Computed values

We ran optB88-vdW on Ti₂NbC₂N [I4mm, no. 107] and found that its density of states within about 0.2 eV of the Fermi level is 0.362 states/eV per atom. When Ti₂Mo₃(100) surface [C2/m, no. 12] (d_slab = 12.7 Å) is calculated with WC, the density of states within about 0.2 eV of the Fermi level is 1.160 states/eV per atom. When Ni₃Si₄(112̄0) surface [R3̄m, no. 166] (d_slab = 3.6 Å) is calculated with r²SCAN (remark: doubtful), the density of states within about 0.2 eV of the Fermi level is 0.489 states/eV per atom. We ran HSE06 on Zr₄NbN₄(100) surface [I4/m, no. 87] (d_slab = 14.1 Å) and found that its density of states within about 0.2 eV of the Fermi level is 0.276 states/eV per atom. When NiSn(101̄0) surface [P6₃/mmc, no. 194] (d_slab = 13.6 Å) is calculated with vdW-DF2, the density of states within about 0.2 eV of the Fermi level is 0.577 states/eV per atom. We ran LDA on CoNiCu₂(112̄0) surface [R3m, no. 160] (d_slab = 6.2 Å) and found that its density of states within about 0.2 eV of the Fermi level is 0.964 states/eV per atom, its spin polarisation near the Fermi level is -67.34 % and its largest spin moment on one atom is 1.812 μB. We ran r²SCAN on a (112̄0) slab of Sc₄Pt₂CuZn (slab thickness ca. 9 Å, Miller indices {110} in the underlying cubic lattice, Fe substitution at the outermost Cu positions) and found that its density of states within about 0.2 eV of the Fermi level is 0.801 states/eV per atom. We ran PBEsol on B₄NP₂As [Cm, no. 8] and found that its density of states within about 0.2 eV of the Fermi level is 0.063 states/eV per atom, its shear modulus (Hill average) is 115.0 GPa, its Young's modulus (Hill average) is 282.9 GPa, its Poisson's ratio (Hill average) is 0.230, its longitudinal speed of sound in a polycrystal is 9.452 km/s and its transverse speed of sound in a polycrystal is 5.598 km/s. When a (001) film of TaSn (about 11 Å thick) is calculated with PBEsol, the density of states within about 0.2 eV of the Fermi level is 0.483 states/eV per atom. We ran BEEF-vdW on PtAg₃(010) surface [C2/m, no. 12] (d_slab = 8.5 Å) (remark: doubtful) and found that its density of states within about 0.2 eV of the Fermi level is 0.262 states/eV per atom. We ran HSE06 on Pt₇Ag₅(001) surface [C2/m, no. 12] (d_slab = 6.9 Å) and found that its density of states within about 0.2 eV of the Fermi level is 0.564 states/eV per atom. We ran LDA on Y₃PTe₂ [P3̄m1, no. 164] and found that its density of states within about 0.2 eV of the Fermi level is 0.469 states/eV per atom. We ran r²SCAN+SOC on Sc₃Ru₂Al(101) surface [P4/mmm, no. 123] (d_slab = 9.2 Å) and found that its density of states within about 0.2 eV of the Fermi level is 0.694 states/eV per atom. We ran HSE06 on Ca₂Pt₂GaSn₃ [Cm, no. 8] and found that its density of states within about 0.2 eV of the Fermi level is 0.239 states/eV per atom. When the (100) surface of LiFeO3 [Pnna] (9.5 Å film) is calculated with PBEsol (remark: not the ground state), the density of states within about 0.2 eV of the Fermi level is 0.241 states/eV per atom, the spin polarisation near the Fermi level is -92.83 % and the largest spin moment on one atom is 1.937 μB. When Y₃Pt₂AgIn₃(101̄0) surface [P6̄2m, no. 189] (d_slab = 6.7 Å) is calculated with WC, the density of states within about 0.2 eV of the Fermi level is 0.888 states/eV per atom. When the (110) surface of CaPb [P4/mmm] (20.1 Å film) is calculated with SOGGA, the density of states within about 0.2 eV of the Fermi level is 0.498 states/eV per atom. We ran HSE06 on CaHf₂Ir₂(100) surface [I4/mmm, no. 139] (d_slab = 8.8 Å) and found that its density of states within about 0.2 eV of the Fermi level is 0.666 states/eV per atom. When SrCoRuGe₂(100) surface [I4̄m2, no. 119] (d_slab = 6.2 Å) is calculated with PBEsol, the density of states within about 0.2 eV of the Fermi level is 0.823 states/eV per atom. When Mo₂As₃(100) surface [P2₁/m, no. 11] (d_slab = 12.0 Å) is calculated with LDA, the density of states within about 0.2 eV of the Fermi level is 0.416 states/eV per atom. When CaInN(110) surface [P4/nmm, no. 129] (d_slab = 10.2 Å) is calculated with r²SCAN (remark: doubtful), the density of states within about 0.2 eV of the Fermi level is 0.155 states/eV per atom. When Ru₅Pt₄ [I4/mmm, no. 139] is calculated with r²SCAN+SOC, the density of states within about 0.2 eV of the Fermi level is 0.857 states/eV per atom. When NbSi₂C₃(100) surface [Imm2, no. 44] (d_slab = 9.4 Å) is calculated with r²SCAN+SOC, the density of states within about 0.2 eV of the Fermi level is 0.288 states/eV per atom. We ran HSE06 on fluorite-type nickel disilicide and found that its density of states within about 0.2 eV of the Fermi level is 0.236 states/eV per atom and its mean Fermi velocity is 7.685 10⁵ m/s.